Calculated properties

MgMo2O4 (I-4m2, #119) was studied in DFT (r2SCAN), where its ρ equals 6.23 g/cc, its energy above the convex hull of competing phases equals 154 meV per atom and its atomisation energy per atom equals 5.58 eV per atom.

Within r²SCAN+rVV10, ErTeI (Pmmn) is found to have a ρ of 6.31 g/cc and an energy above the convex hull of competing phases of 4 meV per atom.

Within DFT (r2SCAN), lanthanum pentaphosphide (P21/m, #11) is found to have a ρ of 3.72 g/cc, an energy above the convex hull of competing phases of -14 meV per atom and an atomisation energy per atom of 4.18 eV per atom.

ErVO3 (Pnma) was studied in r²SCAN+U, where its ρ equals 8.05 g/cc and its energy above the convex hull of competing phases equals -36 meV per atom.

Within DFT (r2SCAN), calcium metavanadate (C2/m, #12) is found to have a ρ of 3.10 g/cc, an energy above the convex hull of competing phases of -11 meV per atom and an atomisation energy per atom of 5.98 eV per atom.

Within DFT (r2SCAN), Mn3Fe8Si5 (Pm-3m) is found to have a ρ of 7.35 g/cc, an energy above the convex hull of competing phases of 86 meV per atom, an atomisation energy per atom of 4.61 eV per atom and a N(E_F) of 0.36 per eV per atom.

Y2Pd2Al (Immm, #71) was studied in DFT (r2SCAN), where its ρ equals 6.64 g/cc, its energy above the convex hull of competing phases equals 24 meV per atom, its atomisation energy per atom equals 4.90 eV per atom and its N(E_F) equals 0.57 per eV per atom.

Within DFT (r2SCAN), Ga4GeSb2Se (I-4) is found to have a ρ of 5.33 g/cc, an energy above the convex hull of competing phases of 18 meV per atom and an atomisation energy per atom of 3.13 eV per atom.

Within DFT (r2SCAN), MgMn2As2 (P-3m1, #164) is found to have a ρ of 4.85 g/cc and an atomisation energy per atom of 3.34 eV per atom.

LaRhTeO6 (P-31c) was studied in r²SCAN+rVV10, where its ρ equals 6.32 g/cc, its energy above the convex hull of competing phases equals -40 meV per atom and its atomisation energy per atom equals 5.24 eV per atom.

Ca3Co4Ge4 (I-43m, #217) was studied in DFT (r2SCAN), where its ρ equals 5.56 g/cc, its energy above the convex hull of competing phases equals 19 meV per atom, its atomisation energy per atom equals 4.13 eV per atom and its N(E_F) equals 0.49 per eV per atom.

AgGaSnSe4 (I-4, #82) was studied in r²SCAN+rVV10, where its ρ equals 5.44 g/cc, its energy above the convex hull of competing phases equals 11 meV per atom and its atomisation energy per atom equals 3.40 eV per atom. Measurements on AgGaSnSe4 (tetragonal) find a density of 5.419 g/cm³ (calculated from X-ray cell).

Within DFT (r2SCAN), BaLaGa3O7 (Cmm2) is found to have a ρ of 5.49 g/cc, an energy above the convex hull of competing phases of -7 meV per atom and an atomisation energy per atom of 5.54 eV per atom.

Within r²SCAN+rVV10, ScHf2N3 (C2/m) is found to have a ρ of 10.77 g/cc, an energy above the convex hull of competing phases of 1 meV per atom, an atomisation energy per atom of 7.46 eV per atom and a N(E_F) of 0.23 per eV per atom.

Within DFT (r2SCAN), CaZr2Pd9 (P4/mmm, #123) is found to have a ρ of 9.98 g/cc, an energy above the convex hull of competing phases of -9 meV per atom, an atomisation energy per atom of 4.96 eV per atom and a N(E_F) of 0.26 per eV per atom.

Within r²SCAN+U, Li4Ti5V3O16 (Cm, #8) is found to have a ρ of 3.95 g/cc and an energy above the convex hull of competing phases of 16 meV per atom.

Within DFT (r2SCAN), bilayer Ruddlesden-Popper Sr3Mo2O7 is found to have a ρ of 5.79 g/cc, an energy above the convex hull of competing phases of 1 meV per atom, an atomisation energy per atom of 5.75 eV per atom and a N(E_F) of 0.38 per eV per atom.

Sb3Te2Se2 (C2/m) was studied in r²SCAN+rVV10, where its ρ equals 6.05 g/cc, its energy above the convex hull of competing phases equals 80 meV per atom, its atomisation energy per atom equals 2.81 eV per atom and its N(E_F) equals 0.39 per eV per atom.

PmCuOSe (P4/nmm, #129) was studied in DFT (r2SCAN), where its ρ equals 7.30 g/cc and its energy above the convex hull of competing phases equals -9 meV per atom.

Within r²SCAN+U, O3-type sodium cobalt oxide is found to have a ρ of 5.08 g/cc and an energy above the convex hull of competing phases of -68 meV per atom.

Within r²SCAN+rVV10, Ag3Te2S (Cmcm, #63) is found to have a ρ of 6.40 g/cc, an energy above the convex hull of competing phases of 53 meV per atom, an atomisation energy per atom of 2.96 eV per atom and a N(E_F) of 0.29 per eV per atom.

Hg5Te4Se (R3m) was studied in r²SCAN+rVV10, where its ρ equals 7.88 g/cc, its energy above the convex hull of competing phases equals 14 meV per atom, its atomisation energy per atom equals 1.81 eV per atom and its N(E_F) equals 0.01 per eV per atom.

K2BeSe2 (Ibam, #72) was studied in DFT (r2SCAN), where its ρ equals 3.05 g/cc, its energy above the convex hull of competing phases equals -48 meV per atom and its atomisation energy per atom equals 3.36 eV per atom.

InBi (P63mc) was studied in HSE06+D3, where its ρ equals 7.40 g/cc and its energy above the convex hull of competing phases equals 83 meV per atom.

Within DFT (r2SCAN), LaBO3 (R-3c) is found to have a ρ of 4.70 g/cc, an energy above the convex hull of competing phases of 66 meV per atom and an atomisation energy per atom of 6.98 eV per atom. As measured, LaBO3 (high-temperature monoclinic, P21/m) has a density of 5.06 g/cm³ (directly measured density).

Within DFT (LDA), Sc7PS5 (Cmcm) is found to have a ρ of 3.80 g/cc, an energy above the convex hull of competing phases of 13 meV per atom and a N(E_F) of 0.63 per eV per atom.

Within r²SCAN+rVV10, Cu3VSe4 (P-43m) is found to have a ρ of 5.47 g/cc, an energy above the convex hull of competing phases of -100 meV per atom and an atomisation energy per atom of 4.07 eV per atom.

Within DFT (r2SCAN), W2NiB2 (Immm) is found to have a ρ of 14.54 g/cc, an energy above the convex hull of competing phases of -36 meV per atom, an atomisation energy per atom of 7.05 eV per atom and a N(E_F) of 0.29 per eV per atom.

Within DFT (r2SCAN), BaCuScS3 (Cmcm, #63) is found to have a ρ of 4.42 g/cc, an energy above the convex hull of competing phases of -67 meV per atom and an atomisation energy per atom of 5.02 eV per atom.

CaCuBi (P63/mmc) was studied in DFT (r2SCAN), where its ρ equals 6.97 g/cc, its energy above the convex hull of competing phases equals 51 meV per atom, its atomisation energy per atom equals 3.33 eV per atom and its N(E_F) equals 0.03 per eV per atom.

Lu3Cu4Si4 (Immm, #71) was studied in DFT (r2SCAN), where its ρ equals 8.51 g/cc, its energy above the convex hull of competing phases equals -23 meV per atom, its atomisation energy per atom equals 4.95 eV per atom and its N(E_F) equals 0.20 per eV per atom.

Within r²SCAN+rVV10, InGa2Te3 (C2/m, #12) is found to have a ρ of 5.51 g/cc, an energy above the convex hull of competing phases of 125 meV per atom and an atomisation energy per atom of 3.00 eV per atom.